Computed values

When gaseous CoF2(OH)⁻ (quartet, anion of: difluoro(hydroxo)cobalt) is calculated with ωB97X-D3(BJ), the Hirshfeld charge on the Co atom is 0.28 e, the Hirshfeld charge on each F atom is -0.45 e, the Hirshfeld charge on the hydroxo ligand is -0.38 e, the Hirshfeld spin population on the Co atom is 2.69, the Hirshfeld spin population on each F atom is 0.10 and the Hirshfeld spin population on the hydroxo ligand is 0.12. When gaseous CoI(CO)3 (name: tricarbonyliodocobalt) is calculated with ωB97X-D3(BJ) (remark: a ground state's spin is unsure), the Hirshfeld charge on the Co atom is 0.04 e, the Hirshfeld charge on the I atom is -0.27 e, the Hirshfeld charge on each carbonyl ligand is 0.08 e, the Hirshfeld spin population on the Co atom is 1.83, the Hirshfeld spin population on the I atom is 0.16 and the Hirshfeld spin population on each carbonyl ligand is 0.00. When gaseous CoF2Cl (name: chlorodifluorocobalt) is calculated with ωB97X-D3(BJ), the Hirshfeld charge on the Co atom is 0.61 e, the Hirshfeld charge on each F atom is -0.24 e, the Hirshfeld charge on the Cl atom is -0.13 e, the Hirshfeld spin population on the Co atom is 3.06, the Hirshfeld spin population on each F atom is 0.29 and the Hirshfeld spin population on the Cl atom is 0.35. When gaseous CoFCl (name: chlorofluorocobalt) is calculated with ωB97X-D3(BJ), the Hirshfeld charge on the Co atom is 0.59 e, the Hirshfeld charge on the F atom is -0.32 e, the Hirshfeld charge on the Cl atom is -0.27 e, the Hirshfeld spin population on the Co atom is 2.78, the Hirshfeld spin population on the F atom is 0.12 and the Hirshfeld spin population on the Cl atom is 0.10. We ran ωB97X-D3(BJ) on gaseous CoCl(tmeda) (name: chloro(tetramethylethylenediamine)cobalt) and found that its Hirshfeld charge on the Co atom is -0.02 e, its Hirshfeld charge on the Cl atom is -0.41 e, its Hirshfeld charge on the tetramethylethylenediamine ligand is 0.43 e, its Hirshfeld spin population on the Co atom is 1.91, its Hirshfeld spin population on the Cl atom is 0.05 and its Hirshfeld spin population on the tetramethylethylenediamine ligand is 0.04. We ran ωB97X-D3(BJ) on gaseous CoCp2⁻ (triplet, anion of: bis(cyclopentadienyl)cobalt) and found that its Hirshfeld charge on the Co atom is 0.08 e, its Hirshfeld charge on each cyclopentadienyl ligand is -0.54 e, its Hirshfeld spin population on the Co atom is 1.78 and its Hirshfeld spin population on each cyclopentadienyl ligand is 0.11. When gaseous CoF3⁻ (quartet, anion of: cobalt trifluoride) is calculated with ωB97X-D3(BJ), the Hirshfeld charge on the Co atom is 0.31 e, the Hirshfeld charge on each F atom is -0.44 e, the Hirshfeld spin population on the Co atom is 2.71 and the Hirshfeld spin population on each F atom is 0.09. When gaseous CoCp(C2H4)2⁻ (doublet, anion of: (cyclopentadienyl)bis(ethylene)cobalt) is calculated with ωB97X-D3(BJ), the Hirshfeld charge on the Co atom is 0.08 e, the Hirshfeld charge on the cyclopentadienyl ligand is -0.46 e, the Hirshfeld charge on each ethylene ligand is -0.31 e, the Hirshfeld spin population on the Co atom is 1.42, the Hirshfeld spin population on the cyclopentadienyl ligand is 0.09 and the Hirshfeld spin population on each ethylene ligand is -0.26. We ran ωB97X-D3(BJ) on gaseous Co(CO)2(NO) (name: dicarbonyl(nitrosyl)cobalt) and found that its Hirshfeld charge on the Co atom is 0.11 e, its Hirshfeld charge on each carbonyl ligand is 0.02 e and its Hirshfeld charge on the nitrosyl ligand is -0.16 e. We ran ωB97X-D3(BJ) on gaseous CoClBr (name: bromochlorocobalt) and found that its Hirshfeld charge on the Co atom is 0.41 e, its Hirshfeld charge on the Cl atom is -0.22 e, its Hirshfeld charge on the Br atom is -0.19 e, its Hirshfeld spin population on the Co atom is 2.68, its Hirshfeld spin population on the Cl atom is 0.16 and its Hirshfeld spin population on the Br atom is 0.16. We ran ωB97X-D3(BJ) on gaseous CoMe(CO)⁺ (quartet, cation of: carbonyl(methyl)cobalt) and found that its Hirshfeld charge on the Co atom is 0.66 e, its Hirshfeld charge on the methyl ligand is 0.06 e, its Hirshfeld charge on the carbonyl ligand is 0.28 e, its Hirshfeld spin population on the Co atom is 2.62, its Hirshfeld spin population on the methyl ligand is 0.34 and its Hirshfeld spin population on the carbonyl ligand is 0.04. When gaseous CoMe2⁺ (triplet, cation of: dimethylcobalt) is calculated with ωB97X-D3(BJ), the Hirshfeld charge on the Co atom is 0.66 e, the Hirshfeld charge on each methyl ligand is 0.17 e, the Hirshfeld spin population on the Co atom is 2.03 and the Hirshfeld spin population on each methyl ligand is -0.02.